First-principles data

At the HSE06 level, V_N near the Al2O3/Al0.25Ga0.75N(0001) interface (1.5 Å deep in Al0.25Ga0.75N, interface 1, Ga-face (0001) Al0.25Ga0.75N/Al2O3) (remark: one site in one model; one charge is only metastable; the defect moves or rebonds away from this site; this method missed its lab check) shows an E(+1/0) − EV, with EV of Al0.25Ga0.75N of 4.17 eV and an E(+1/-1) − EV, with EV of Al0.25Ga0.75N of 3.75 eV.